{"compound": "Y substituting for Al at the 180° domain wall on (10-10) in wurtzite AlN", "system": "zigzag IDB*, -2% biaxial strain perpendicular to c, q = 0, 92 Å² of wall per defect, moving wall constrained to stay flat", "method": "PBEsol on r2SCAN+rVV10 geometries", "remark": "not checked against measurements", "Ea for the wall step through the defect, easier direction [eV]": 3.789, "activation energy for the domain wall to step through the defect (harder direction) [eV]": 3.835, "largest overall uphill energy for the domain wall to get past the defect, easier of the two directions [eV]": 3.890, "Ea for domain-wall motion past the defect (overall, hard direction) [eV]": 3.928, "domain-wall motion barrier without the defect, for the same wall area [eV]": 3.561}
{"compound": "vacant O site at the (100)-oriented 180° domain wall in tetragonal-phase BaTiO3", "system": "biaxially clamped to SrTiO3 along a and b, defect charge state +2, located at (0.5, 0.5, 0) of the paraelectric parent cell, periodic wall area 65 Å² per defect, wall moved without bending", "method": "r2SCAN on r2SCAN+rVV10 geometries", "remark": "not checked against measurements; the defect partly reverses its neighbours; uncorrected for its images' field, which can attract the wall", "Ea for the wall step through the defect, easier direction [eV]": 0.165, "activation energy for the domain wall to step through the defect (harder direction) [eV]": 0.166, "largest overall uphill energy for the domain wall to get past the defect, easier of the two directions [eV]": 0.345, "Ea for domain-wall motion past the defect (overall, hard direction) [eV]": 0.346}
{"compound": "substitutional N_O defect at the (010) 180° domain wall of Pca2_1 HfO2", "system": "same tetragonal distortion in both domains, no polar-layer offset, q = -1, defect at nonpolar parent coordinates (0.25, 0.25, 0.25), 4-coordinate O site, 53 Å² of DW per defect, DW motion without O leaving its cation tetrahedron", "method": "HSE06 on r2SCAN+rVV10 geometries", "remark": "not checked against measurements; uncorrected for its images' field, which can attract the wall", "Ea for the wall step through the defect, easier direction [eV]": 0.200, "activation energy for the domain wall to step through the defect (harder direction) [eV]": 0.437, "largest overall uphill energy for the domain wall to get past the defect, easier of the two directions [eV]": 0.449, "Ea for domain-wall motion past the defect (overall, hard direction) [eV]": 0.453}
{"compound": "substitutional La_Zr defect at the (100) 180° domain wall of Pca2_1 ZrO2", "system": "with the tetragonal pattern reversed and the polar layers in register, charge -1, defect at (0, 0, 0) of the non-polar parent's cell, one defect per 51 Å² of wall, wall moving with oxygen crossing the cation plane", "method": "r2SCAN on r2SCAN+rVV10 geometries", "remark": "not checked against measurements; uncorrected for its images' field, which can attract the wall", "Ea for the wall step through the defect, easier direction [eV]": 0.021, "activation energy for the domain wall to step through the defect (harder direction) [eV]": 0.276, "largest overall uphill energy for the domain wall to get past the defect, easier of the two directions [eV]": 0.438, "Ea for domain-wall motion past the defect (overall, hard direction) [eV]": 0.500}